With r2SCAN (VASP, relaxed), we obtain for Se substituting for Si in plane 2 (site 1, 4 Si neighbors) at the a-Ti0.50Si0.50/Si interface, sample 1 a dopant segregation energy referenced to the bulk of -1.15 eV, a change in electron Schottky barrier height of -0.146 eV and a dopant-induced volume change ΔV of 7.21 Å³.

Calculations on In in a void of the film (site 1, with 1 Ti, 4 Ge and 2 Si as neighbours) at a contact of amorphous Ti0.50(Si,Ge)0.50 on Si0.5Ge0.5, sample 11 with PET-MAD (a learned potential, unrelaxed) yield a dopant segregation energy referenced to the bulk of -0.268 eV.

With r2SCAN (VASP, relaxed), we obtain for sulfur in place of silicon on the film side of the interface between amorphous Ti0.50(Si,Ge)0.50 and the underlying Si0.5Ge0.5 (site 2, surrounded by 5 Ti and 2 Si, sample 4) a dopant segregation energy referenced to the bulk of -2.34 eV, a change in electron Schottky barrier height of 0.117 eV and a dopant-induced volume change ΔV of 6.68 Å³.

With HSE06+SOC, we obtain for the Sb-doped a-Ti0.50Si0.50/Si contact (sample 23, dopant on Si site 5 in the film, coordination 6 Ti + 2 Si) a dopant segregation energy referenced to the bulk of -0.31 eV and a change in electron Schottky barrier height of 0.0537 eV.

With r2SCAN (our DFT code, unrelaxed), we obtain for As for Si in plane 4 (site 1, with 2 Ge and 2 Si as neighbours) at a contact of amorphous Ti0.62(Si,Ge)0.38 on Si0.5Ge0.5, sample 1 a dopant segregation energy referenced to the bulk of -0.426 eV and a change in electron Schottky barrier height of -0.795 eV.

Calculations on the B-doped a-Ti0.50Si0.50/Si contact (sample 1, dopant on Si site 5 in the film, coordination 5 Ti + 3 Si) with r2SCAN (VASP, relaxed) yield a dopant segregation energy referenced to the bulk of -0.369 eV, a change in electron Schottky barrier height of -0.0181 eV and a dopant-induced volume change ΔV of -6.78 Å³.

Calculations on Sn for Si in plane 4 (site 3, with 4 Si as neighbours) at a contact of amorphous Ni0.50Si0.50 on Si, sample 4 with r2SCAN (VASP, relaxed) yield a dopant segregation energy referenced to the bulk of -0.0387 eV, a change in electron Schottky barrier height of -0.0189 eV and a dopant-induced volume change ΔV of 7.19 Å³.

With PET-MAD (a learned potential, unrelaxed), we obtain for the Ga_Si defect coordinated to 1 Ti and 4 Si at site 2 in plane 2 of Si/a-Ti0.50Si0.50 junction sample 7 a dopant segregation energy referenced to the bulk of -0.187 eV.

With PET-MAD (a learned potential, unrelaxed), we obtain for an atom of boron inserted among 1 Ti, 2 Ge and 1 Si neighbours in a void of the amorphous Ti0.50(Si,Ge)0.50 contact film on Si0.5Ge0.5 (sample no. 4, site no. 3) a dopant segregation energy referenced to the bulk of 0.525 eV.

With PET-MAD (a learned potential, unrelaxed), we obtain for In substituting for Si in plane 2 (site 1, 4 Si neighbors) at the a-Ti0.50Si0.50/Si interface, sample 14 a dopant segregation energy referenced to the bulk of -0.0208 eV.

With r2SCAN (VASP, relaxed), we obtain for Al-doped a-Ti0.50(Si,Ge)0.50/Si0.5Ge0.5 contact sample 2 (dopant on Si site 1, plane 5, coordination: 2 Ge + 2 Si) a dopant segregation energy referenced to the bulk of -0.314 eV, a change in electron Schottky barrier height of 0.873 eV and a dopant-induced volume change ΔV of 1.28 Å³.

With HSE06+SOC, we obtain for Ga-doped a-Ti0.50(Si,Ge)0.50/Si0.5Ge0.5 contact sample 13 (dopant on Si site 1, plane 3, coordination: 1 Ge + 3 Si) a dopant segregation energy referenced to the bulk of -0.166 eV and a change in electron Schottky barrier height of 0.338 eV.

With HSE06 (VASP, unrelaxed), we obtain for Sb for Si in plane 2 (site 1, with 4 Si as neighbours) at a contact of amorphous Co0.50Si0.50 on Si, sample 2 a dopant segregation energy referenced to the bulk of -1.15 eV and a change in electron Schottky barrier height of -0.631 eV.

Calculations on B for Ge in the film (site 9, with 5 Ti and 2 Ge as neighbours) at a contact of amorphous Ti0.50Ge0.50 on Ge, sample 1 with PET-MAD (a learned potential, unrelaxed) yield a dopant segregation energy referenced to the bulk of 0.306 eV.

Calculations on the C-doped a-Ni0.50Ge0.50/Ge contact (sample 3, dopant on Ge site 1 in the film, coordination 3 Ni + 2 Ge) with r2SCAN (VASP, relaxed) yield a dopant segregation energy referenced to the bulk of -0.0155 eV, a change in electron Schottky barrier height of 0.064 eV and a dopant-induced volume change ΔV of -10.6 Å³.

Calculations on Sb-doped a-Ti0.50(Si,Ge)0.50/Si0.5Ge0.5 contact sample 2 (dopant on Si site 1, plane 5, coordination: 2 Ge + 2 Si) with r2SCAN (VASP, relaxed, spin orbit: False) yield a dopant segregation energy referenced to the bulk of -0.288 eV, a change in electron Schottky barrier height of -0.665 eV and a dopant-induced volume change ΔV of 11.1 Å³.

Calculations on an atom of selenium inserted among 1 Ti, 4 Ge and 1 Si neighbours in a void of the amorphous Ti0.62(Si,Ge)0.38 contact film on Si0.5Ge0.5 (sample no. 1, site no. 1) with PET-MAD (a learned potential, unrelaxed) yield a dopant segregation energy referenced to the bulk of -0.512 eV.

Calculations on the As_Si defect coordinated to 1 Ti and 4 Si at site 1 in plane 2 of Si/a-Ti0.50Si0.50 junction sample 11 with r2SCAN (VASP, unrelaxed) yield a dopant segregation energy referenced to the bulk of -0.375 eV and a change in electron Schottky barrier height of -0.117 eV.

With HSE06+SOC, we obtain for P-doped a-Ti0.33(Si,Ge)0.67/Si0.5Ge0.5 contact sample 3 (dopant on Si site 1, plane 3, coordination: 1 Ge + 3 Si) a dopant segregation energy referenced to the bulk of -0.849 eV and a change in electron Schottky barrier height of -0.798 eV.

Calculations on S substituting for Si in plane 2 (site 4, 4 Si neighbors) at the a-Ti0.33Si0.67/Si interface, sample 4 with HSE06+SOC yield a dopant segregation energy referenced to the bulk of -1.85 eV and a change in electron Schottky barrier height of -0.657 eV.

Calculations on C at void site 1 (no neighbors) in the film of an a-Ti0.50(Si,Ge)0.50/Si0.5Ge0.5 contact (wide sample 2) with PET-MAD (a learned potential, unrelaxed) yield a dopant segregation energy referenced to the bulk of 1.50 eV.

With HSE06+SOC, we obtain for As substituting for Si in plane 4 (site 2, 4 Si neighbors) at the a-Co0.50Si0.50/Si interface, sample 2 a dopant segregation energy referenced to the bulk of -0.761 eV and a change in electron Schottky barrier height of -1.06 eV.